Crystal; Space group; Theory; Result
Ag2GaSnS4; I-4; DFT-r2SCAN; "saturation magnetization 0.054 T; spin polarisation at the Fermi level 39 %"
Ba2ScPuO6; Fm-3m; DFT-r2SCAN; "local magnetic moment on Pu 2.77 μB; local magnetic moment on O -0.04 μB"
Ga2Al3 intermetallic; R-3m, No. 166; DFT-r2SCAN; "plasma frequency ωp 11.66 eV; r.m.s. Fermi speed 15.0 ×10⁵ m/s; ρ0λ product 5.72 ×10⁻¹⁶ Ω m²; smallest principal plasma frequency 11.50 eV; ωp,max 11.97 eV; resistivity–mean free path product along the best axis 5.61 ×10⁻¹⁶ Ω m²"
tantalum iron boride TaFeB4; P6/mmm, No. 191; DFT-r2SCAN; "principal component of the electric field gradient at the boron site 0.60 ×10²¹ V/m²; B-site field-gradient asymmetry parameter 0.14; size of the B NMR quadrupolar coupling CQ 0.590 MHz; highest zero-field quadrupole resonance frequency of the B nuclei 0.296 MHz"
KVOBr4; C2; r2SCAN+rVV10 shifted to the HSE06 gap; "calculated onset energy in excess of the band gap Eg 0.06 eV; direct-transition absorption onset at α = 10 × 10⁴ cm⁻¹ 2.08 eV; photovoltaic efficiency limit of a 0.5 μm film from direct optical transitions 22.9 %"
Mg3NiRh2 intermetallic; Cmmm, No. 65; DFT-r2SCAN; "logarithmic derivative of the magnetic moment with respect to volume 6.08; bulk modulus under hydrostatic loading 115 GPa"
hafnium selenide Hf3Se; Cmcm, No. 63; DFT-r2SCAN; ρλ product along the least favorable axis 30.4 ×10⁻¹⁶ Ω m²
Ra2PoO; P4/nmm, No. 129; r2SCAN+rVV10; effective mass of electrons 0.37 m_0